Compound & System & Functional & Remark & pre-reaction adsorption energy, negative when bound [eV] \\
\hline
Si(110)-H surface & reaction GaCl3(g) + H* → GaCl2* + HCl(g) (exchange with a surface group; the two bonds swap partners) at a surface Si atom, lateral cell area of 1.25 nm² & RPBE//r2SCAN+rVV10 & not checked against measurements & 0.19 \\